DFT results

transition-state theory on ωB97M-V//r2SCAN+rVV10 run on a-TiO2 with a surface OH coverage of 4.1 per nm², reaction O-H* + TiCl4 → O-TiCl3* + HCl, 1.46 nm² cell, gas at 10 Pa (remark: r2SCAN+rVV10 missed its lab check on sticking probabilities; a higher saddle may lie on the way; one patch of a glass that a learned potential made) finished: base-10 logarithm of the reverse rate coefficient in s⁻¹ at 250 °C = 9.5, log10 of the reactive sticking coefficient at 250 °C = 0.0
r2SCAN+rVV10 run on bare molybdenum(110), reaction Mo(NMe2)4 → C8H23MoN4* + H* (by C-H scission; Mo(NMe2)4 = tetrakis(dimethylamido)molybdenum) at a full inhibitor layer of aniline (bound by aniline → C6H6N* + ½ H2; 2.6 per nm²), less one molecule per cell,, 1.54 nm² cell finished: QTAIM charge of the reacting Mo atom at the transition state = 0.19 e, QTAIM charge of the reacting C atom at the transition state = 0.16 e, QTAIM charge of the reacting H atom at the transition state = -0.19 e